Computed values

[DFT-r2SCAN] diamond cubic Si (space group Fd-3m), Al on Si's site, charge -1 (remark: such values missed their lab check; one k-point can split like atoms by about 0.3 eV; the frozen core may make Si's shifts 10 to 20% too large): mean initial-state Si 2p binding energy shift of 4 atoms at 2.4 Å from the defect centre, relative to the pristine crystal = -0.85 eV, mean initial-state Si 2p binding energy shift of 11 atoms at 3.9 Å from the defect centre, relative to the pristine crystal = -0.33 eV